Computed values

Formula	Symmetry	Case	Method	Remark	Result
TaWSSe3	P-3m1	at 2 GPa	SCAN+rVV10	-	N(E) within ~0.4 eV of E_F 0.317 states/eV per atom
Mg4ZnSe5	R3m, rhombohedral	-	DFT (PBEsol)	-	static ε_r 7.9
La2Cr2C3	C2/m, monoclinic	-	DFT-LDA	doubtful: it includes the strain energy of another functional's geometry	heat of formation -0.19 eV atom⁻¹
Rn	P63/mmc, hexagonal	-	LDA (VWN)	-	electron effective mass 0.36 mₑ